Formula & Space group & System & Method & Result \\
\hline
BaTaO₂N & P4/mmm & - & hybrid DFT (HSE06) & net moment 0.00 μB per atom \\
Na₄RuO₄ & I4/m & - & DFT (r2SCAN) & bulk modulus 54 GPa \\
PbGe₃Te₄ & Pm3̄m & - & r2SCAN+rVV10 & density 6.82 g/cm³; energy above competing phases 99 meV/atom; cohesive energy 3.24 eV/atom \\
Ti₂VIn & P4/mmm & - & DFT-PBEsol & shear modulus 57 GPa; Young's modulus 149 GPa \\
ZnZrNb₂O₈ & P2 & - & hybrid DFT (HSE06) & theoretical band gap 4.85 eV \\
GaGeTe & R-3m & - & an optimally tuned hybrid (PBE-based, with a spin-orbit correction) & theoretical excess of the least direct gap over the band gap, by the optimally tuned hybrid 0.00 eV \\
Sc3Al & P63/mmc & - & DFT (r2SCAN) & density 3.08 g/cm³; energy above competing phases -13 meV/atom; cohesive energy 4.21 eV/atom; states at Fermi level 0.84 per eV per atom \\
HfCrB4 & Cmmm & - & DFT (r2SCAN) & bulk modulus 257 GPa \\
Cu₂BeGeSe₄ & I4̄ & - & hybrid DFT (HSE06) & theoretical least direct gap 1.49 eV \\
Sc₆Te₂Se(001) surface & C2/m & - & r2SCAN+rVV10 & surface energy 1.04 J/m² \\
CrB-type TaB & - & - & r2SCAN+rVV10 & net moment 0.00 μB per atom \\
SrPd6Ga4 & P-6m2 & (0001) surface, slab: large & the study of adsorption in HSE06 (starting from r2SCAN+rVV10's structures) & adsorption energy of O by HSE06 -0.48 eV; adsorption energy of CO by HSE06 -1.19 eV; adsorption energy of O less that of CO by HSE06 0.713 eV \\
defect chalcopyrite CdAl₂Te₄ & - & - & the study of doping limits (r2SCAN+rVV10, against HSE06's band edges) & n-type doping limit below the conduction-band bottom 0.55 eV; p-type doping limit above the valence-band top 0.45 eV; higher doping limit 0.55 eV \\
V₂MnCo₃Ga₂(110) surface & Pn3̄m & - & DFT (r2SCAN) & surface energy 2.30 J/m² \\
chalcopyrite CuInSe2 & I-42d & interstitial Cu & the study of a defect (r2SCAN, against HSE06's band edges) & defect's formation energy in mid-gap, under the growth that favours it 0.98 eV; interstitial's formation energy in mid-gap, from its element 0.98 eV \\
Sr₂PdTl₃ & Cm & - & DFT (r2SCAN) & energy of formation -0.51 eV per atom \\